First-principles data

compound  space group  case  theory  specific surface energy [J m⁻²]
Y₅CuTe₄ (110) surface  I4/m  film thickness 20.1 Å  r²SCAN  0.6
Ag₂HgGeSe₂Te₂ (110) surface  Fmm2  film thickness 9.2 Å  PET-OMAD-S (machine-learned potential)  0.3